DFT results

At the r2SCAN on HSE06 geometries level, Zn on Si's site in β-Si3N4 (P63/m) (charge 0, spin 1, about Cs symmetry, nucleus: N with 2 Si at 1.66 to 1.67 Å and 1 Zn at 1.89 Å, 3.17 Å from the atom with the most spin, mean of 2 alike) (remark: in a test radical the isotropic part was over 25% off the all-electron value) shows an isotropic ¹⁴N hyperfine coupling a of 2.55 MHz and an axial ¹⁴N hyperfine coupling b (A∥ = a + 2b) of 1.44 MHz.
At the PBEsol on HSE06 geometries level, gallium on the nitrogen site in wurtzite gallium mononitride (P63mc, No. 186) (charge 0, spin 1, about C3v symmetry, nucleus: N with 4 Ga at 1.93 to 1.97 Å, 3.25 Å from the atom with the most spin, mean of 6 alike) shows an isotropic ¹⁴N hyperfine coupling a of 10.0 MHz, an axial ¹⁴N hyperfine coupling b (A∥ = a + 2b) of 1.77 MHz, a quadrupole coupling eQVzz/h of ¹⁴N of 0.35 MHz and a net spin on the atom (in its Voronoi cell) of 0.075 electrons.
According to r2SCAN on HSE06 geometries, a carbon-on-nitrogen substitution in wurtzite aluminium nitride (P63mc, No. 186) (charge +1, spin 1, about C1 symmetry, nucleus: N with 4 Al at 1.87 to 1.91 Å, 3.09 Å from the atom with the most spin, mean of 3 alike) (remark: in a test radical the isotropic part was over 25% off the all-electron value) has an isotropic ¹⁴N hyperfine coupling a of 2.89 MHz and an axial ¹⁴N hyperfine coupling b (A∥ = a + 2b) of 2.01 MHz.
At the HSE06 level, an oxygen divacancy in sinoite (disilicon dinitride oxide) (charge -1, spin 1/2, about Cs symmetry, nucleus: N with 3 Si at 1.72 to 1.83 Å, 1.83 Å from the atom with the most spin, mean of 2 alike) shows an isotropic ¹⁴N hyperfine coupling a of 16.1 MHz, an axial ¹⁴N hyperfine coupling b (A∥ = a + 2b) of 0.82 MHz, a quadrupole coupling eQVzz/h of ¹⁴N of -2.36 MHz, a field-gradient asymmetry η of 0.35, a net spin on the atom (in its Voronoi cell) of 0.024 electrons and a net s spin on the atom (in its PAW sphere) of 0.005 electrons.
At the r2SCAN on HSE06 geometries level, a hydrogen interstitial in h-boron nitride (at the measured lattice, charge 0, spin 1/2, about C3v symmetry, nucleus: N with 3 B at 1.45 Å, 2.0 Å from the atom with the most spin) (remark: this charge is never the stable one; in a test radical the isotropic part was over 25% off the all-electron value) shows an isotropic ¹⁴N hyperfine coupling a of 16.9 MHz and an axial ¹⁴N hyperfine coupling b (A∥ = a + 2b) of 4.96 MHz.